Calculated properties

TiMo3N4 (titanium molybdenum nitride) in P-3m1, No. 164
functional: PBE
density of states within about 0.2 eV of the Fermi level: 0.437 states/eV per atom

ordered NiGe0.5Si0.5 in Pmn21, No. 31
functional: SevenNet-l3i5 (machine-learned potential)
bulk modulus: 158 GPa

ordered ZnS0.75Se0.25 in P3m1, No. 156
functional: PBEsol
electron effective mass: 0.15 m_e

MgSn3Zn2O6 in P3m1
functional: rVV10
electron effective mass: 0.65 m_e

ordered MoSe1.75Te0.25 in Cm, No. 8, uniaxial strain ∥ [001]: +2%
functional: LDA
theoretical band gap: 0.7 eV

orthorhombic perovskite barium titanate, +4.5% strain along the [100] axis, no transverse cell relaxation
functional: GW (G0W0 from PBE)
theoretical smallest direct gap: 4.301 eV
observed: unstrained BaTiO3 (tetragonal, P4mm): smallest direct gap 3.05 eV (single crystal, 298 K, from k^2 extrapolation, optical absorption edge)

ordered In0.5Ga0.5As0.5P0.5 in Pmm2, No. 25
functional: PBE
shear modulus (Hill average): 34.60 GPa
Young's modulus (Hill average): 86.82 GPa

ordered CsO3I0.5Br0.5 in Cm, No. 8, -3% equibiaxial strain in (001)
functional: revPBE+D3(BJ)
theoretical band gap: 2.4 eV

KNbO3 in P4mm, -2.25% uniaxial strain along [110]
functional: WC
electron effective mass: 0.37 m_e

Mn2Pt2SnSb in R3m
functional: SCAN
density of states within about 0.2 eV of the Fermi level: 0.417 states/eV per atom
spin polarisation near the Fermi level: -6.20 %
largest spin moment on one atom: 4.046 μB

CoHfO3 in R3c
functional: MACE-MPA-0 (machine-learned potential)
volume: 12 Å³/atom

CsAsCl4 in Cmmm, No. 65
functional: LDA
lowest optical phonon at the zone centre (negative if imaginary): -101.2 cm⁻¹